First-principles data

tetragonal TiNbRu2(110) surface (P4/mmm, #123), 4.3 Å slab by r2SCAN (remark: doubtful) -> density of states within about 0.2 eV of the Fermi energy 0.750 states/eV per atom
tetragonal YCuAs2 (P4/nmm, #129) by r2SCAN -> density of states within about 0.2 eV of the Fermi energy 0.227 states/eV per atom